optB88-vdW run on tetragonal AgIn₄ (I4/m), (110) surface plane, 19.5 Å film (remark: doubtful: the cells may differ in a second way, such as a distortion that only some of them made, so their differences needn't come from the stated change) finished: vacuum work function = 4.14 eV
PBEsol run on La6CoTe2 (P31m), neutral La vacancy (14-fold site), 27-atom cell finished: largest displacement magnitude among host-lattice atoms = 0.349 Å
BEEF-vdW run on monoclinic Cd₂Zn₃S₅ (C2), In_{Zn} (site 2 of 2), 1 in 9 finished: calculated widest band gap in the vicinity of the Fermi level = 1.449 eV, calculated E_LUMO − E_HOMO = 0.000 eV
MACE-MPA-0 (machine-learned potential) run on triclinic Pd₁₃Si₂ (P1̄) finished: softest optical mode frequency at q = 0 (negative if unstable) = 49.56 1/cm
LDA run on NaLiZnTe2 (P3m1), (11-20) surface, 8.8 Å film (remark: doubtful: it includes the strain energy of another functional's geometry) finished: specific surface energy = 0.35 J/m2
HSE06 run on tetragonal HgGa₂Po₄ (I4̄2m), (101) surface plane, 16.5 Å film finished: calculated E_gap = 0.83 eV
r²SCAN+D3(BJ) run on rhombohedral PtTe (R3̄m), Sn_{Pt}, 7.14% Sn finished: density of states N(E) averaged over approximately EF ± 0.4 eV = 0.443 states/eV per atom
optB86b-vdW+U run on rhombohedral Sr₃YRhO₆ (R3̄c), Gd_{Y}, 1 in 4 finished: net spin magnetisation per cell = 7 Bohr magnetons, maximum atom-resolved spin moment = 6.844 Bohr magnetons
HSE06 run on monoclinic InGa₅As₃Sb₃ (Pm), Cd_{Ga} (site 5 of 5), 1 in 10 finished: calculated E_LUMO − E_HOMO = 0.000 eV
LDA run on Pb2CdS3 (Imm2), (100) surface, 6.3 Å film (remark: doubtful: it includes the strain energy of another functional's geometry) finished: specific surface energy = 0.78 J/m2
r2SCAN run on Sc2MoGa5 (I4mm), Y substituting for Sc, 1 in 8 finished: length of lattice vector a = 6.211 Å, length of lattice vector c = 6.988 Å, average distance from the dopant site to its 14 nearest neighbors = 3.056 Å, relative change in volume per atom = 1.449 %
vdW-DF-C09 run on triclinic MgZn₃Ge₂Si₂O₁₂ (P1) finished: average electron effective mass = 0.37 m₀
PBEsol run on rhombohedral CdAlSbS (R3m), (112̄0) surface plane, 10.6 Å film finished: CBM depth below vacuum = 4.03 eV
PET-OMat-S (machine-learned potential) run on tetragonal HgMoNi₂ (P4/mmm) finished: Hill shear modulus = 58.35 GPa, Hill-averaged Young's modulus = 156.5 GPa, elastic modulus C11 = 271.8 GPa, elastic modulus C12 = 116.0 GPa, elastic modulus C13 = 125.2 GPa, elastic modulus C33 = 206.2 GPa
HSE12s run on Ca₂Pd₄InSn, (101̄0)-oriented film, about 8 Å thick, with Eu for the outermost Ca finished: total magnetic moment per atom = 0.91 μ_B/atom
HSE06+D3(BJ) run on monoclinic Ti₂VSe₆ (C2/m) (remark: doubtful: it includes the strain energy of another functional's geometry) finished: formation energy per atom = -1.09 eV atom⁻¹